Simulation summary

compound & case & functional & remark & mean in-plane Young's modulus of the sheet [N/m] \\
\hline
indium selenide InSe & two-dimensional crystal & MACE-MPA-0 (machine-learned potential) & - & 47.33 \\
molybdenum selenide MoSe$_{2}$ & two-dimensional crystal & rev-vdW-DF2 & - & 105.5 \\
MoSSe & two-dimensional crystal & DFT (PBE) & - & 113.2 \\
tantalum sulfide TaS$_{2}$ & two-dimensional crystal & PET-OMat-S (machine-learned potential) & - & 85.70 \\
molybdenum sulfide MoS$_{2}$ & two-dimensional crystal & DFT (PBE) & - & 124.5 \\
niobium sulfide NbS$_{2}$ & two-dimensional crystal & PET-MAD-S 1.6 (machine-learned potential) & - & 64.81 \\
cadmium iodide CdI$_{2}$ & two-dimensional crystal & PET-OMAD-S (machine-learned potential) & - & 21.37 \\
Sb & two-dimensional crystal & DFT-LDA & doubtful: differences from other cells or methods may come from unequal k-meshes, smearings or other settings & 37.90 \\
BiSbS$_{3}$ & two-dimensional crystal & DFT (PBE) & - & 69.73 \\
PbBr2 & sheet & DFT (PBEsol) & - & 14.12 \\
As & sheet & DFT-LDA & - & 56.79 \\
ZnH$_{2}$O$_{2}$ & two-dimensional crystal & DFT (PBE) & - & 47.84 \\
MoSeTe & two-dimensional crystal & SevenNet-l3i5 (machine-learned potential) & - & 51.74 \\
MoO2 & sheet & MACE-MPA-0 (machine-learned potential) & - & 81.02 \\
platinum selenide PtSe$_{2}$ & two-dimensional crystal & PW91 & - & 66.35 \\
gallium nitride GaN & two-dimensional crystal & rSCAN & - & 115.4 \\